HSE06 on r2SCAN geometries predicts that an O atom (bonded to 2 Ga and 2 Zn at 1.83 to 2.38 Å) in amorphous Ga-Zn oxide (Ga:Zn = 1:1) (defect-free, quenched sample 2) (remark: such values missed their lab check; a learned potential made the glass) has a nuclear quadrupole coupling constant C_Q of ¹⁷O of 3.75 MHz.

ωB97M(2)//PBE0-D3(BJ) gives the gas-phase reaction Si(OEt)4 → Si(OEt)3 + OEt (remark: not checked against measurements) a BDE at 298 K of 521.7 kJ mol⁻¹.